Crystal; Symmetry; Functional; Result
CsRbGa2H8; R-3m; r²SCAN; "shortest Ga–H distance 1.58 angstrom; shortest Rb–H distance 3.17 angstrom; shortest Cs–H distance 3.19 angstrom"
Ni2In-type CaH2; -; r2SCAN + spin-orbit coupling; r2SCAN-calculated gap including spin-orbit effects 1.11 eV